Task: estimate the r²SCAN result for Pb4Sb2Te (R-3m, no. 166).
Answer: magnetic moment 0.00 μB/atom

Q: What does r2SCAN+rVV10 give for Na9CoSi6O18 (R-3, no. 148)?
A: The magnetic moment is 0.00 μB/atom.

Q: What does optB86b-vdW give for digallium trisulfide (R-3m, no. 166)?
A: The magnetic moment is 0.00 μB/atom.

Task: estimate the r²SCAN result for Sr3HfV2O9 (P-3m1, no. 164) (remark: the magnetic order is undecided).
Answer: magnetic moment 0.13 μB/atom

Q: What does r²SCAN give for Cu5HgSn2Te4Se4 (P2, no. 3)?
A: The magnetic moment is 0.00 μB/atom.

Task: estimate the r²SCAN result for NaMg2AlSe4 (Pmn21, no. 31).
Answer: magnetic moment 0.00 μB/atom

Task: estimate the r²SCAN result for niobium diphosphide (Cmc21, no. 36).
Answer: magnetic moment 0.00 μB/atom

Task: estimate the LAK result for Gd2ZnAs2O (R-3m, no. 166).
Answer: magnetic moment 0.00 μB/atom

Q: What does r2SCAN+rVV10 give for Sm6Ni20As13 (P-6, no. 174) (remark: 4f moments left out)?
A: The magnetic moment is 0.00 μB/atom.

Task: estimate the r²SCAN result for HfTi4Mo3 (R-3m, no. 166) (remark: the magnetic order is undecided).
Answer: magnetic moment 0.00 μB/atom

Q: What does r2SCAN+U give for Cu5TaO6 (P-1, no. 2)?
A: The magnetic moment is 0.00 μB/atom.

Task: estimate the r²SCAN result for LuScTe2 (P-3m1, no. 164).
Answer: magnetic moment 0.00 μB/atom

Q: What does rev-vdW-DF2 give for Sc2TiS5 (C2/m)?
A: The magnetic moment is 0.00 μB/atom.

Q: What does r²SCAN give for Fe5O8 (Cmc21, no. 36)?
A: The magnetic moment is 0.00 μB/atom.

Task: estimate the r²SCAN result for ScTi2N3 (I4/mmm, no. 139).
Answer: magnetic moment 0.00 μB/atom

Task: estimate the r²SCAN result for Be2GeO4 (I-4).
Answer: magnetic moment 0.00 μB/atom

Q: What does r2SCAN+rVV10 give for Ba2BiO (Fd-3m)?
A: The magnetic moment is 0.00 μB/atom.

Task: estimate the r²SCAN result for ErZr3Hg4 (Im-3m, no. 229) (remark: 4f moments left out).
Answer: magnetic moment 0.00 μB/atom

Task: estimate the r²SCAN result for wurtzite-derived orthorhombic zinc tin nitride (Pna21, no. 33).
Answer: magnetic moment 0.00 μB/atom

Task: estimate the GGA-PBEsol result for Ca4ZrIr (P4/nmm).
Answer: magnetic moment 0.00 μB/atom

Task: estimate the r²SCAN result for Sc3Re2GeB2 (I4cm).
Answer: magnetic moment 0.00 μB/atom

Q: What does r2SCAN+rVV10 give for MgHBr (C2/m, no. 12)?
A: The magnetic moment is 0.00 μB/atom.

Q: What does r²SCAN give for LiMnCuAl (F-43m, no. 216)?
A: The magnetic moment is 1.00 μB/atom.

Task: estimate the r2SCAN+rVV10 result for Ta5AlSb2 (I4/mcm, no. 140).
Answer: magnetic moment 0.00 μB/atom